{"compound": "Ba2CoMoO6", "space_group": "Fm-3m", "method": "DFT-LDA", "total magnetic moment per atom [Bohr magnetons per atom]": 0.3}
{"compound": "HfPd5", "space_group": "F-43m, no. 216", "system": "P = 5 GPa", "method": "DFT (PBE)", "cell length a [angstrom]": 7.271, "D_calc [g/cm³]": 12.28, "average distance from each atom to its closest neighbor [angstrom]": 2.715, "minimum first-shell distance around Hf [angstrom]": 3.015, "longest Hf–neighbour distance in the first coordination sphere [angstrom]": 3.148, "volumetric change [%]": -2.713}
{"compound": "SnZrO3", "space_group": "Pm-3m", "system": "started as Pmmm", "method": "DFT (PBEsol)", "D_calc [g/cm³]": 6.090, "average distance from each atom to its closest neighbor [angstrom]": 2.235, "cell length a [angstrom]": 4.128, "closest interatomic contact involving tin [angstrom]": 2.919}
{"compound": "Co2Pd3Ni3Ge8", "space_group": "Pm, no. 6", "method": "r2SCAN meta-GGA", "theoretical energy gap [eV]": 0.0}
{"compound": "ordered AlP0.75As0.25", "space_group": "Amm2, no. 38", "system": "+2.4% [010] uniaxial strain, lateral dimensions fixed", "method": "GW (G0W0@PBE)", "theoretical minimum direct band gap [eV]": 2.055}
{"compound": "ordered Ba0.8Ca0.2O", "space_group": "I4/mmm, no. 139", "method": "rigid-ion Morse (force field)", "remark": "without LO-TO splitting", "ω_max(Γ) [cm^-1]": 520}
{"compound": "ZrWN2", "space_group": "P-6m2, no. 187", "method": "DFT (PBEsol)", "N(E) within ~0.2 eV of E_F [states/eV per atom]": 0.164, "average electron speed at the Fermi level [10⁵ m/s]": 2.954}
{"compound": "Y6ScGaN8", "space_group": "R-3m", "method": "DFT (PBEsol)", "ΔH_f [eV per atom]": -1.6}
{"compound": "W2MoSi6", "space_group": "C2/m, no. 12", "method": "DFT (PBEsol)", "N(E) within ~0.2 eV of E_F [states/eV per atom]": 0.086}
{"compound": "GeSi5N8", "space_group": "Pm", "system": "+2% uniaxial strain along [100], other dimensions held", "method": "HSE06@PBE", "theoretical minimum direct band gap [eV]": 5.412}
{"compound": "Mn3Cu3Sn2", "space_group": "P4mm, no. 99", "method": "DFT (PBEsol)", "total magnetic moment per atom [Bohr magnetons per atom]": 1.0}
{"compound": "Mg6SeTe5", "space_group": "P-3m1", "method": "DFT (PBEsol)", "V/N [Å³/atom]": 25}